Calculated properties

Crystal, Space group, expt., Theory, Remark, Result
Ca3MgO4, "Cmmm, No. 65", -, r2SCAN0, -, calculated smallest direct gap 6.81 eV; density 3.45 g/cc; decomposition energy (negative if stable) 92 meV per atom
K2Cu2SnTe4, "Ibam, No. 72", -, HSE06, -, calculated smallest direct gap 1.09 eV; calculated SOC-corrected band gap 0.86 eV
Ho3CrO6, "R-3, No. 148", -, r2SCAN+U, 4f levels left out, calculated smallest direct gap 3.34 eV; calculated SOC-corrected band gap 3.32 eV
Lu3AlO6, "R-3, No. 148", -, HSE06, -, calculated smallest direct gap 6.31 eV
SrCaMgP2, "Cmc2_1, No. 36", -, HSE06, -, calculated smallest direct gap 2.28 eV; calculated SOC-corrected band gap 2.09 eV
BaAg2GeS4, I-42m, "band gap 2.12 eV (tetragonal), density 4.93 g/cm³ (tetragonal, calculated from X-ray cell)", HSE06, -, calculated smallest direct gap 2.23 eV; calculated SOC-corrected band gap 1.70 eV; density 4.81 g/cc; decomposition energy (negative if stable) -44 meV per atom
CaLaAlO4, I4mm, -, HSEsol, -, calculated smallest direct gap 4.88 eV; density 5.45 g/cc; decomposition energy (negative if stable) 31 meV per atom
Cu2BeSnSe4, I-4, -, HSE06, -, calculated smallest direct gap 1.30 eV; density 5.45 g/cc; decomposition energy (negative if stable) -3 meV per atom